Relaxed structures from a DFT study of F on O's site next to Sc on Hf's site in HfO2 (P21/c)

They can include metastable forms and reference structures, such as a clean host or a free molecule. Learned potentials proposed many of the starting structures, and made any amorphous part.

A periodic cell (FHf47O95Sc, charge +1, net moment 1 μB), relaxed in HSE06:
144
Lattice="-4.2463 10.3485 -5.2284 4.2463 10.3485 5.2284 11.134 -5.1742 -5.2284" pbc="T T T"
Hf 7.745 7.575 -8.989
O 6.264 6.466 -7.95
O 6.637 3.908 -7.734
O 6.711 9.081 -7.732
O 8.532 1.744 -7.004
F 8.597 6.793 -7.033
O 3.401 6.881 -7.048
Hf 5.096 2.8 -6.758
Hf -0.005 7.983 -6.755
Hf 5.115 7.972 -6.752
Hf 7.334 0.211 -6.308
Hf 2.212 5.387 -6.322
Sc 7.148 5.355 -6.256
Hf 2.224 10.564 -6.321
Hf 7.347 10.556 -6.316
O 9.064 -0.865 -6.033
O 8.971 4.235 -6.019
O 3.917 4.29 -6.018
O 9.047 9.413 -6.01
O -1.209 9.46 -5.998
O 3.936 9.475 -6.03
O 10.866 6.498 -5.356
O 5.775 11.681 -5.356
O 10.896 -3.838 -5.348
O 5.767 1.33 -5.34
O 10.918 1.307 -5.346
O 0.641 6.508 -5.344
O 5.706 6.521 -5.314
O 0.648 11.673 -5.341
O 10.895 11.684 -5.332
O 6.217 3.838 -5.105
O 1.122 9.023 -5.119
O 6.255 9.019 -5.118
O 8.099 6.088 -4.479
O 8.079 0.872 -4.424
O 2.943 6.043 -4.428
O -2.171 11.248 -4.412
O 2.968 11.228 -4.437
O 8.096 11.229 -4.446
Hf 9.786 -0.212 -4.14
Hf 4.657 4.961 -4.128
Hf 9.799 5.015 -4.098
Hf -0.451 10.146 -4.144
Hf 4.684 10.129 -4.143
Hf 9.796 10.131 -4.131
Hf 9.807 15.307 -4.118
Hf 6.88 2.37 -3.708
Hf 12.025 2.374 -3.702
Hf 6.904 7.533 -3.706
Hf 1.794 7.555 -3.718
Hf 12.037 7.551 -3.688
Hf 1.791 12.714 -3.71
Hf 6.897 12.719 -3.707
Hf 12.011 12.75 -3.674
O 8.615 3.477 -3.482
O 8.624 -1.711 -3.413
O 3.474 3.471 -3.39
O 3.496 8.638 -3.414
O 8.609 8.653 -3.393
O -1.652 13.797 -3.356
O 3.486 13.818 -3.412
O 8.592 13.822 -3.411
O -1.652 8.686 -3.347
O 5.325 1.255 -2.725
O 10.454 1.257 -2.737
O 0.203 6.44 -2.733
O 5.328 6.425 -2.711
O 10.46 6.438 -2.718
O 0.195 11.616 -2.722
O 5.321 11.606 -2.734
O 10.469 11.596 -2.719
O 5.328 16.781 -2.731
O 5.809 -1.255 -2.501
O 0.676 3.928 -2.504
O 5.801 3.91 -2.493
O 10.924 3.926 -2.502
O 0.692 9.094 -2.508
O 5.802 9.091 -2.497
O 10.934 9.088 -2.498
O 0.69 14.281 -2.482
O 5.8 14.266 -2.504
O 2.518 1.697 -1.815
O 7.649 1.721 -1.831
O 12.776 1.697 -1.828
O 2.518 6.878 -1.822
O 7.654 6.865 -1.828
O 12.775 6.883 -1.818
O 7.643 12.04 -1.833
O 2.51 12.061 -1.815
O 2.526 17.24 -1.818
Hf -0.818 7.893 -1.561
Hf -0.896 2.805 -1.54
Hf 4.235 2.791 -1.523
Hf 9.366 2.796 -1.533
Hf 4.24 7.971 -1.524
Hf 9.351 7.982 -1.52
Hf -0.795 13.202 -1.511
Hf 4.235 13.152 -1.529
Hf 1.332 0.21 -1.082
Hf 1.362 5.377 -1.088
Hf 6.458 5.385 -1.084
Hf 11.596 5.386 -1.068
Hf 1.343 10.557 -1.088
Hf 6.454 10.562 -1.089
Hf 1.352 15.776 -1.069
O 3.04 4.269 -0.766
O 8.18 4.293 -0.814
O 13.305 4.292 -0.78
O 3.039 9.46 -0.792
O 8.163 9.46 -0.783
O 3.045 14.651 -0.791
O 4.88 6.496 -0.104
O 10.022 6.507 -0.11
O 4.88 11.674 -0.117
O 0.238 3.833 0.106
O 5.36 3.839 0.128
O 10.488 3.842 0.109
O 0.178 9.02 0.089
O 5.356 9.013 0.119
O 10.493 9.023 0.113
O 0.254 14.194 0.113
O 5.361 14.187 0.11
O 0.242 19.374 0.126
O 2.082 6.048 0.801
O 7.209 6.059 0.791
O 12.342 6.058 0.804
O 2.059 11.219 0.796
O 7.205 11.236 0.79
O 2.089 16.434 0.815
Hf 3.789 4.956 1.1
Hf 8.921 4.963 1.082
Hf 3.791 10.133 1.09
Hf 8.913 10.134 1.088
Hf 3.798 15.308 1.075
Hf 6.02 7.547 1.528
Hf 11.147 7.548 1.529
Hf 6.019 12.717 1.527
O 2.593 8.647 1.823
O 7.726 8.653 1.831
O 2.606 13.818 1.813
O 4.451 6.432 2.508
O 4.444 11.608 2.498
O 4.915 9.094 2.734
Hf 3.348 7.978 3.707

A periodic cell (FHf47O95Sc), relaxed in HSE06:
144
Lattice="-4.2463 10.3485 -5.2284 4.2463 10.3485 5.2284 11.134 -5.1742 -5.2284" pbc="T T T"
Hf 7.743 7.578 -8.989
O 6.276 6.454 -7.964
O 6.652 3.886 -7.739
O 6.714 9.078 -7.73
O 3.412 6.868 -7.052
O 8.519 1.71 -7.04
F 8.571 6.873 -7.018
Hf 5.107 2.8 -6.756
Hf -0.004 7.985 -6.754
Hf 5.137 7.943 -6.748
Hf 7.335 0.212 -6.318
Hf 2.213 5.387 -6.315
Hf 2.226 10.554 -6.315
Hf 7.346 10.557 -6.317
Sc 7.283 5.277 -6.243
O 9.056 -0.877 -6.026
O 3.913 4.283 -6.017
O 9.069 4.307 -6.03
O 9.055 9.427 -6.016
O -1.197 9.48 -6.017
O 3.938 9.454 -6.025
O 10.899 -3.832 -5.355
O 10.902 6.528 -5.35
O 5.767 1.319 -5.343
O 10.894 1.335 -5.343
O 0.639 6.508 -5.346
O 5.732 6.501 -5.318
O 0.649 11.674 -5.34
O 5.776 11.673 -5.348
O 10.896 11.687 -5.337
O 6.219 3.82 -5.1
O 1.118 9.018 -5.113
O 6.26 9.011 -5.119
O 8.101 6.084 -4.452
O 8.081 0.876 -4.429
O 2.946 6.048 -4.428
O -2.178 11.24 -4.401
O 2.967 11.22 -4.432
O 8.094 11.228 -4.443
Hf 9.772 4.964 -4.161
Hf 9.786 -0.208 -4.139
Hf 4.671 4.967 -4.142
Hf -0.458 10.138 -4.137
Hf 4.683 10.12 -4.145
Hf 9.795 10.128 -4.133
Hf 9.812 15.308 -4.116
Hf 6.89 2.368 -3.696
Hf 12.021 2.378 -3.699
Hf 1.772 7.548 -3.702
Hf 6.901 7.523 -3.713
Hf 12.027 7.538 -3.694
Hf 1.787 12.71 -3.711
Hf 6.898 12.716 -3.703
Hf 12.014 12.733 -3.686
O 8.629 -1.714 -3.409
O 3.482 3.468 -3.397
O 8.605 3.47 -3.407
O -1.64 8.64 -3.413
O 3.488 8.638 -3.408
O 8.609 8.648 -3.399
O -1.646 13.799 -3.368
O 3.487 13.812 -3.411
O 8.593 13.826 -3.407
O 10.455 1.248 -2.727
O 5.326 1.253 -2.725
O 0.206 6.434 -2.731
O 5.327 6.426 -2.714
O 10.459 6.425 -2.73
O 0.192 11.621 -2.724
O 5.323 11.603 -2.733
O 10.449 11.587 -2.724
O 5.332 16.782 -2.728
O 5.813 -1.258 -2.5
O 0.675 3.922 -2.499
O 5.802 3.915 -2.489
O 10.931 3.908 -2.495
O 0.676 9.102 -2.502
O 5.803 9.091 -2.5
O 10.935 9.083 -2.502
O 0.694 14.28 -2.488
O 5.799 14.265 -2.499
O 2.515 1.707 -1.809
O 7.648 1.701 -1.817
O 12.78 1.695 -1.822
O 2.521 6.883 -1.816
O 7.648 6.868 -1.82
O 12.777 6.874 -1.824
O 7.644 12.042 -1.829
O 2.511 12.06 -1.817
O 2.524 17.248 -1.814
Hf -0.901 2.806 -1.543
Hf 4.231 2.8 -1.523
Hf 9.359 2.803 -1.526
Hf -0.907 7.993 -1.523
Hf 4.239 7.974 -1.528
Hf 9.357 7.968 -1.529
Hf 4.233 13.149 -1.526
Hf -0.789 13.206 -1.511
Hf 1.332 0.212 -1.084
Hf 1.331 5.403 -1.094
Hf 6.457 5.386 -1.081
Hf 11.59 5.38 -1.084
Hf 1.336 10.556 -1.083
Hf 6.46 10.559 -1.09
Hf 1.355 15.77 -1.074
O 3.033 4.284 -0.779
O 8.169 4.287 -0.788
O 13.305 4.291 -0.784
O 3.05 9.47 -0.797
O 8.17 9.458 -0.79
O 3.052 14.652 -0.799
O 4.882 6.5 -0.107
O 10.021 6.497 -0.113
O 4.889 11.676 -0.118
O 0.233 3.844 0.107
O 5.354 3.84 0.126
O 10.488 3.841 0.115
O 0.247 9.026 0.117
O 5.364 9.013 0.117
O 10.493 9.011 0.113
O 0.256 14.206 0.111
O 5.361 14.188 0.116
O 0.242 19.378 0.118
O 2.073 6.051 0.797
O 7.206 6.056 0.801
O 12.345 6.057 0.796
O 2.079 11.225 0.797
O 7.207 11.23 0.794
O 2.082 16.41 0.802
Hf 3.779 4.959 1.089
Hf 8.921 4.96 1.089
Hf 3.794 10.133 1.087
Hf 8.921 10.131 1.084
Hf 3.796 15.313 1.088
Hf 6.02 7.548 1.528
Hf 11.157 7.543 1.527
Hf 6.024 12.721 1.528
O 2.607 8.64 1.821
O 7.733 8.646 1.824
O 2.605 13.816 1.813
O 4.453 6.431 2.503
O 4.45 11.605 2.496
O 4.924 9.095 2.733
Hf 3.35 7.979 3.705

A periodic cell (FHf47O95Sc, charge -1, net moment 1 μB), relaxed in HSE06:
144
Lattice="-4.2463 10.3485 -5.2284 4.2463 10.3485 5.2284 11.134 -5.1742 -5.2284" pbc="T T T"
Hf 7.75 7.576 -8.982
O 6.272 6.455 -7.967
O 6.656 3.893 -7.743
O 6.71 9.082 -7.731
O 3.413 6.867 -7.052
O 8.52 1.71 -7.04
F 8.558 6.904 -7.017
Hf 5.114 2.805 -6.758
Hf -0.026 7.975 -6.754
Hf 5.139 7.945 -6.749
Hf 7.334 0.213 -6.318
Sc 7.296 5.292 -6.253
Hf 2.21 5.387 -6.313
Hf 2.226 10.551 -6.318
Hf 7.347 10.554 -6.301
O 9.056 -0.876 -6.025
O 3.916 4.286 -6.018
O 9.076 4.316 -6.04
O 3.937 9.449 -6.035
O -1.198 9.483 -6.02
O 8.978 9.401 -5.949
O 10.901 -3.83 -5.354
O 0.646 11.672 -5.351
O 5.769 1.322 -5.342
O 10.896 1.332 -5.344
O 0.637 6.506 -5.346
O 5.736 6.501 -5.323
O 10.915 6.542 -5.344
O 5.768 11.678 -5.344
O 10.863 11.697 -5.325
O 6.226 3.823 -5.11
O 1.115 9.015 -5.111
O 6.241 9.008 -5.11
O 2.975 11.201 -4.45
O 8.082 0.875 -4.43
O 2.949 6.052 -4.431
O 8.1 6.083 -4.448
O -2.179 11.235 -4.398
O 8.082 11.238 -4.423
Hf 9.782 4.977 -4.17
Hf 9.79 -0.209 -4.137
Hf 4.677 4.969 -4.15
Hf -0.453 10.139 -4.132
Hf 4.679 10.119 -4.144
Hf 9.782 10.127 -4.132
Hf 9.815 15.307 -4.117
Hf 6.896 2.373 -3.701
Hf 12.024 2.376 -3.698
Hf 1.768 7.546 -3.7
Hf 6.903 7.526 -3.71
Hf 12.019 7.537 -3.702
Hf 1.784 12.704 -3.726
Hf 6.891 12.721 -3.696
Hf 12.017 12.726 -3.696
O 8.627 -1.713 -3.411
O 3.481 3.476 -3.398
O 8.614 3.47 -3.418
O -1.636 8.636 -3.416
O 3.487 8.634 -3.406
O 8.597 8.654 -3.372
O -1.633 13.792 -3.389
O 3.532 13.775 -3.442
O 8.594 13.83 -3.405
O 5.33 1.256 -2.729
O 10.451 1.253 -2.732
O 0.203 6.432 -2.734
O 5.328 6.425 -2.718
O 10.453 6.429 -2.725
O 0.205 11.605 -2.731
O 5.335 11.593 -2.73
O 10.449 11.591 -2.718
O 5.331 16.779 -2.727
O 0.861 14.232 -2.574
O 5.808 -1.262 -2.498
O 0.674 3.923 -2.498
O 5.807 3.917 -2.507
O 10.934 3.915 -2.496
O 0.678 9.094 -2.498
O 5.801 9.087 -2.491
O 10.928 9.083 -2.492
O 5.809 14.268 -2.494
O 2.514 1.712 -1.809
O 7.649 1.705 -1.821
O 12.777 1.696 -1.818
O 2.523 6.878 -1.818
O 7.646 6.872 -1.815
O 12.778 6.873 -1.824
O 2.534 12.034 -1.835
O 7.646 12.049 -1.819
O 2.511 17.244 -1.819
Hf -0.901 2.808 -1.545
Hf 4.231 2.81 -1.525
Hf 9.363 2.804 -1.532
Hf -0.904 7.991 -1.524
Hf 4.237 7.978 -1.522
Hf 9.354 7.971 -1.521
Hf 4.223 13.153 -1.532
Hf -0.763 13.295 -1.55
Hf 1.334 0.215 -1.086
Hf 1.34 5.398 -1.089
Hf 6.455 5.383 -1.085
Hf 11.592 5.384 -1.084
Hf 1.327 10.573 -1.087
Hf 6.459 10.564 -1.087
Hf 1.283 15.734 -1.098
O 3.032 4.282 -0.772
O 8.179 4.295 -0.803
O 13.306 4.295 -0.781
O 3.045 9.463 -0.791
O 8.17 9.463 -0.781
O 3.041 14.635 -0.8
O 4.892 6.504 -0.11
O 10.025 6.5 -0.109
O 4.893 11.681 -0.117
O 0.234 3.844 0.11
O 5.364 3.84 0.088
O 10.494 3.843 0.113
O 0.247 9.023 0.117
O 5.364 9.02 0.119
O 10.493 9.015 0.12
O 0.269 14.219 0.142
O 5.362 14.195 0.117
O 0.245 19.379 0.115
O 7.214 6.048 0.796
O 2.078 6.055 0.802
O 12.346 6.059 0.798
O 2.092 11.238 0.79
O 7.208 11.235 0.8
O 2.069 16.412 0.791
Hf 3.797 4.961 1.121
Hf 8.922 4.953 1.087
Hf 3.793 10.134 1.086
Hf 8.921 10.135 1.09
Hf 3.773 15.315 1.072
Hf 6.026 7.542 1.527
Hf 11.154 7.542 1.532
Hf 6.019 12.729 1.528
O 7.736 8.648 1.824
O 2.599 8.651 1.826
O 2.601 13.818 1.818
O 4.454 6.475 2.488
O 4.448 11.613 2.495
O 4.923 9.108 2.732
Hf 3.351 7.979 3.704

A periodic cell (FHf47O95Sc, charge +1, net moment 1 μB), relaxed in DD-r2SCAN (22% exact exchange):
144
Lattice="-4.2408 10.328 -5.2028 4.2408 10.328 5.2028 11.0645 -5.164 -5.2028" pbc="T T T"
Hf 7.68 7.56 -8.944
O 6.2 6.453 -7.906
O 6.591 3.905 -7.702
O 6.662 9.064 -7.697
F 8.516 6.802 -6.982
O 3.347 6.89 -6.993
O 8.447 1.783 -6.936
Hf 5.056 2.791 -6.723
Hf -0.023 7.962 -6.722
Hf 5.069 7.955 -6.718
Hf 7.279 0.21 -6.276
Hf 2.181 5.371 -6.29
Hf 2.192 10.539 -6.29
Hf 7.29 10.531 -6.284
Sc 7.088 5.352 -6.232
O 9.019 -0.836 -6.026
O 3.898 4.304 -6.008
O 8.933 4.274 -6.034
O 8.995 9.409 -5.994
O -1.202 9.468 -5.996
O 3.914 9.479 -6.019
O 10.819 -3.83 -5.316
O 5.716 1.329 -5.307
O 10.843 1.305 -5.316
O 0.615 6.495 -5.312
O 5.653 6.514 -5.282
O 10.784 6.482 -5.325
O 0.622 11.652 -5.309
O 5.724 11.658 -5.322
O 10.819 11.661 -5.301
O 6.182 3.829 -5.085
O 1.109 9 -5.099
O 6.215 8.999 -5.096
O 8.011 0.846 -4.38
O 2.9 6.007 -4.386
O 8.031 6.057 -4.438
O -2.19 11.201 -4.369
O 2.924 11.183 -4.395
O 8.03 11.186 -4.404
Hf 9.728 -0.209 -4.119
Hf 4.625 4.953 -4.106
Hf 9.736 5.003 -4.07
Hf -0.461 10.124 -4.126
Hf 4.65 10.113 -4.121
Hf 9.739 10.114 -4.108
Hf 9.748 15.279 -4.098
Hf 6.838 2.369 -3.687
Hf 11.952 2.371 -3.683
Hf 1.774 7.54 -3.701
Hf 6.856 7.522 -3.685
Hf 11.964 7.536 -3.668
Hf 1.768 12.689 -3.691
Hf 6.852 12.696 -3.687
Hf 11.943 12.728 -3.658
O 8.579 3.447 -3.475
O 8.587 -1.73 -3.417
O 3.463 3.44 -3.393
O -1.626 8.626 -3.373
O 3.484 8.598 -3.416
O 8.57 8.616 -3.39
O -1.643 13.751 -3.355
O 3.473 13.767 -3.412
O 8.557 13.771 -3.412
O 5.284 1.25 -2.706
O 10.388 1.25 -2.717
O 0.19 6.42 -2.714
O 5.287 6.409 -2.692
O 10.392 6.421 -2.697
O 0.176 11.587 -2.703
O 5.28 11.579 -2.713
O 10.406 11.571 -2.698
O 5.286 16.745 -2.71
O 5.78 -1.25 -2.494
O 0.671 3.919 -2.496
O 5.772 3.905 -2.484
O 10.872 3.918 -2.491
O 0.687 9.078 -2.499
O 5.771 9.074 -2.487
O 10.88 9.072 -2.49
O 5.771 14.238 -2.495
O 0.684 14.251 -2.474
O 2.482 1.718 -1.785
O 7.591 1.737 -1.801
O 12.694 1.711 -1.801
O 2.484 6.885 -1.793
O 7.595 6.872 -1.797
O 12.69 6.891 -1.787
O 7.585 12.037 -1.802
O 2.475 12.057 -1.785
O 2.49 17.228 -1.785
Hf -0.815 7.871 -1.557
Hf -0.896 2.794 -1.531
Hf 4.211 2.781 -1.515
Hf 9.314 2.788 -1.524
Hf 4.215 7.951 -1.515
Hf 9.302 7.963 -1.51
Hf 4.21 13.12 -1.52
Hf -0.796 13.17 -1.503
Hf 1.32 0.206 -1.078
Hf 1.35 5.36 -1.082
Hf 6.42 5.37 -1.076
Hf 11.534 5.371 -1.06
Hf 1.329 10.532 -1.082
Hf 6.417 10.537 -1.082
Hf 1.339 15.738 -1.063
O 3.039 4.282 -0.781
O 8.151 4.305 -0.824
O 13.252 4.303 -0.794
O 3.034 9.461 -0.806
O 8.136 9.462 -0.796
O 3.043 14.641 -0.805
O 4.848 6.485 -0.097
O 9.966 6.496 -0.102
O 4.847 11.651 -0.11
O 0.243 3.822 0.1
O 5.34 3.828 0.124
O 10.443 3.832 0.106
O 0.176 8.998 0.085
O 5.335 8.992 0.114
O 10.449 9.004 0.108
O 0.258 14.159 0.109
O 5.341 14.154 0.104
O 0.248 19.331 0.119
O 2.058 6.015 0.816
O 7.159 6.023 0.81
O 12.267 6.023 0.821
O 2.031 11.171 0.813
O 7.155 11.19 0.808
O 2.06 16.367 0.838
Hf 3.775 4.949 1.096
Hf 8.881 4.954 1.08
Hf 3.775 10.114 1.086
Hf 8.875 10.117 1.084
Hf 3.783 15.277 1.071
Hf 5.992 7.535 1.522
Hf 11.095 7.536 1.521
Hf 5.991 12.694 1.52
O 2.599 8.607 1.796
O 7.71 8.61 1.801
O 2.615 13.761 1.784
O 4.43 6.415 2.502
O 4.421 11.581 2.492
O 4.905 9.077 2.715
Hf 3.344 7.956 3.69

A periodic cell (FHf47O95Sc), relaxed in DD-r2SCAN (22% exact exchange):
144
Lattice="-4.2408 10.328 -5.2028 4.2408 10.328 5.2028 11.0645 -5.164 -5.2028" pbc="T T T"
Hf 7.678 7.565 -8.944
O 6.216 6.44 -7.919
O 6.603 3.882 -7.707
O 6.664 9.062 -7.696
O 8.441 1.729 -6.987
O 3.359 6.876 -7
F 8.492 6.883 -6.966
Hf 5.064 2.793 -6.722
Hf 5.092 7.927 -6.715
Hf -0.024 7.967 -6.721
Hf 7.278 0.209 -6.287
Hf 2.181 5.374 -6.284
Hf 2.193 10.531 -6.285
Hf 7.288 10.534 -6.286
Sc 7.23 5.271 -6.221
O 9.008 -0.854 -6.015
O 3.89 4.296 -6.006
O 9.024 4.325 -6.023
O 9.002 9.424 -6.001
O -1.196 9.482 -6.006
O 3.914 9.457 -6.014
O 10.822 -3.823 -5.323
O 5.716 1.319 -5.312
O 10.817 1.335 -5.312
O 0.613 6.498 -5.314
O 5.683 6.493 -5.288
O 10.825 6.518 -5.319
O 0.623 11.654 -5.309
O 5.724 11.653 -5.316
O 10.819 11.665 -5.306
O 6.179 3.811 -5.081
O 1.103 8.999 -5.094
O 6.218 8.993 -5.098
O 8.013 0.854 -4.389
O 2.904 6.017 -4.389
O 8.035 6.056 -4.413
O -2.195 11.199 -4.361
O 2.924 11.179 -4.393
O 8.027 11.188 -4.404
Hf 9.728 -0.204 -4.119
Hf 4.638 4.96 -4.123
Hf 9.713 4.959 -4.142
Hf -0.468 10.121 -4.117
Hf 4.648 10.105 -4.124
Hf 9.736 10.112 -4.112
Hf 9.754 15.281 -4.096
Hf 6.843 2.368 -3.679
Hf 11.949 2.377 -3.682
Hf 1.75 7.537 -3.684
Hf 6.853 7.514 -3.694
Hf 11.955 7.527 -3.677
Hf 1.765 12.689 -3.693
Hf 6.851 12.696 -3.685
Hf 11.943 12.712 -3.669
O 8.59 -1.73 -3.412
O 3.468 3.442 -3.398
O 8.567 3.444 -3.41
O -1.627 8.601 -3.416
O 3.474 8.602 -3.41
O 8.569 8.613 -3.397
O -1.637 13.756 -3.367
O 3.473 13.765 -3.413
O 8.555 13.779 -3.409
O 5.284 1.249 -2.707
O 10.389 1.244 -2.709
O 0.189 6.42 -2.712
O 5.285 6.412 -2.696
O 10.393 6.412 -2.712
O 0.175 11.596 -2.706
O 5.282 11.579 -2.714
O 10.383 11.564 -2.706
O 5.29 16.748 -2.71
O 5.782 -1.253 -2.493
O 0.67 3.917 -2.492
O 5.772 3.91 -2.482
O 10.875 3.903 -2.488
O 0.671 9.086 -2.496
O 5.772 9.076 -2.492
O 10.88 9.068 -2.495
O 5.768 14.239 -2.492
O 0.688 14.253 -2.481
O 2.481 1.725 -1.782
O 7.59 1.72 -1.79
O 12.698 1.711 -1.796
O 2.488 6.89 -1.79
O 7.589 6.876 -1.792
O 12.693 6.882 -1.796
O 7.586 12.039 -1.802
O 2.477 12.058 -1.79
O 2.49 17.235 -1.787
Hf -0.901 2.797 -1.535
Hf 4.206 2.792 -1.516
Hf 9.309 2.795 -1.519
Hf -0.907 7.975 -1.516
Hf 4.214 7.956 -1.52
Hf 9.307 7.95 -1.521
Hf 4.208 13.12 -1.519
Hf -0.79 13.176 -1.504
Hf 1.32 0.209 -1.08
Hf 1.318 5.39 -1.089
Hf 6.42 5.373 -1.076
Hf 11.528 5.367 -1.079
Hf 1.323 10.532 -1.078
Hf 6.423 10.536 -1.084
Hf 1.342 15.736 -1.07
O 3.029 4.296 -0.793
O 8.14 4.3 -0.802
O 13.251 4.303 -0.798
O 3.046 9.472 -0.811
O 8.141 9.461 -0.803
O 3.048 14.644 -0.813
O 4.85 6.49 -0.101
O 9.964 6.487 -0.108
O 4.857 11.655 -0.112
O 0.238 3.835 0.101
O 5.333 3.832 0.12
O 10.442 3.832 0.11
O 0.252 9.005 0.111
O 5.343 8.994 0.111
O 10.448 8.992 0.107
O 0.26 14.176 0.106
O 5.34 14.159 0.11
O 0.247 19.337 0.112
O 2.049 6.02 0.81
O 7.157 6.024 0.816
O 12.272 6.025 0.81
O 2.056 11.183 0.811
O 7.159 11.188 0.809
O 2.058 16.356 0.816
Hf 3.764 4.953 1.084
Hf 8.881 4.954 1.084
Hf 3.779 10.117 1.082
Hf 8.881 10.115 1.08
Hf 3.781 15.287 1.083
Hf 5.992 7.537 1.52
Hf 11.104 7.532 1.519
Hf 5.996 12.7 1.52
O 2.613 8.603 1.794
O 7.714 8.609 1.798
O 2.611 13.768 1.786
O 4.43 6.416 2.496
O 4.428 11.58 2.489
O 4.913 9.079 2.714
Hf 3.345 7.961 3.687

A periodic cell (FHf47O95Sc, charge -1, net moment 1 μB), relaxed in DD-r2SCAN (22% exact exchange):
144
Lattice="-4.2408 10.328 -5.2028 4.2408 10.328 5.2028 11.0645 -5.164 -5.2028" pbc="T T T"
Hf 7.687 7.563 -8.935
O 6.213 6.441 -7.921
O 6.607 3.888 -7.71
O 6.66 9.066 -7.695
O 8.443 1.728 -6.986
O 3.36 6.874 -6.999
F 8.483 6.911 -6.97
Hf 5.072 2.797 -6.723
Hf 5.093 7.928 -6.714
Hf -0.046 7.955 -6.718
Hf 7.278 0.21 -6.286
Hf 2.179 5.374 -6.28
Hf 2.195 10.527 -6.288
Hf 7.288 10.531 -6.267
Sc 7.245 5.287 -6.23
O 9.007 -0.854 -6.011
O 3.892 4.299 -6.006
O 9.032 4.333 -6.031
O -1.196 9.485 -6.007
O 3.914 9.452 -6.024
O 8.913 9.386 -5.919
O 10.825 -3.822 -5.321
O 5.719 1.322 -5.31
O 10.821 1.332 -5.311
O 0.612 6.496 -5.314
O 5.688 6.492 -5.293
O 10.841 6.533 -5.311
O 0.621 11.651 -5.32
O 5.717 11.658 -5.312
O 10.786 11.674 -5.295
O 6.187 3.814 -5.09
O 1.101 8.996 -5.091
O 6.198 8.99 -5.086
O 8.016 0.854 -4.388
O 2.909 6.022 -4.391
O 8.036 6.058 -4.41
O -2.193 11.195 -4.359
O 2.933 11.157 -4.411
O 8.015 11.2 -4.382
Hf 9.725 4.973 -4.15
Hf 9.732 -0.205 -4.115
Hf 4.644 4.963 -4.129
Hf -0.461 10.123 -4.11
Hf 4.645 10.103 -4.121
Hf 9.721 10.108 -4.107
Hf 9.757 15.28 -4.096
Hf 6.85 2.374 -3.683
Hf 11.952 2.374 -3.68
Hf 1.746 7.534 -3.682
Hf 6.855 7.517 -3.69
Hf 11.947 7.526 -3.682
Hf 1.766 12.681 -3.711
Hf 6.845 12.701 -3.677
Hf 11.946 12.703 -3.678
O 8.589 -1.73 -3.412
O 3.468 3.45 -3.399
O 8.576 3.446 -3.42
O -1.624 8.599 -3.417
O 3.473 8.598 -3.406
O 8.555 8.622 -3.362
O 3.521 13.726 -3.444
O -1.625 13.753 -3.387
O 8.555 13.784 -3.404
O 10.385 1.249 -2.712
O 5.29 1.252 -2.71
O 0.187 6.418 -2.714
O 5.288 6.411 -2.7
O 10.387 6.415 -2.705
O 0.193 11.582 -2.715
O 5.295 11.569 -2.709
O 10.384 11.567 -2.699
O 5.289 16.745 -2.707
O 0.861 14.207 -2.571
O 5.778 -1.257 -2.489
O 0.669 3.918 -2.49
O 5.778 3.913 -2.5
O 10.879 3.909 -2.488
O 0.673 9.079 -2.491
O 5.771 9.072 -2.482
O 10.873 9.068 -2.482
O 5.778 14.243 -2.485
O 2.482 1.729 -1.782
O 7.591 1.724 -1.793
O 12.698 1.707 -1.793
O 2.49 6.884 -1.791
O 7.588 6.879 -1.785
O 12.696 6.879 -1.795
O 2.505 12.028 -1.81
O 7.589 12.047 -1.79
O 2.477 17.229 -1.79
Hf -0.9 2.8 -1.535
Hf 4.208 2.801 -1.518
Hf 9.314 2.796 -1.523
Hf -0.902 7.974 -1.516
Hf 4.212 7.959 -1.514
Hf 9.304 7.953 -1.509
Hf 4.199 13.124 -1.523
Hf -0.763 13.271 -1.543
Hf 1.322 0.212 -1.08
Hf 1.327 5.385 -1.083
Hf 6.418 5.369 -1.079
Hf 11.53 5.37 -1.077
Hf 6.423 10.54 -1.08
Hf 1.314 10.551 -1.082
Hf 1.268 15.698 -1.094
O 3.029 4.294 -0.786
O 8.15 4.308 -0.815
O 13.251 4.304 -0.794
O 3.04 9.463 -0.803
O 8.141 9.465 -0.79
O 3.036 14.625 -0.813
O 4.86 6.493 -0.105
O 9.969 6.489 -0.101
O 4.861 11.66 -0.11
O 0.239 3.835 0.106
O 5.344 3.829 0.082
O 10.448 3.834 0.109
O 0.252 9.003 0.112
O 5.344 9 0.115
O 10.448 8.995 0.116
O 0.273 14.189 0.142
O 5.341 14.165 0.113
O 0.25 19.338 0.11
O 2.057 6.025 0.814
O 7.164 6.015 0.812
O 12.274 6.028 0.813
O 2.07 11.197 0.805
O 7.159 11.192 0.817
O 2.046 16.359 0.806
Hf 8.882 4.948 1.083
Hf 3.784 4.955 1.115
Hf 3.779 10.118 1.081
Hf 8.882 10.118 1.087
Hf 3.758 15.288 1.068
Hf 5.999 7.531 1.52
Hf 11.102 7.531 1.525
Hf 5.992 12.707 1.521
O 2.604 8.615 1.802
O 7.717 8.61 1.799
O 2.608 13.771 1.795
O 4.434 6.459 2.479
O 4.427 11.588 2.489
O 4.913 9.092 2.714
Hf 3.347 7.96 3.687
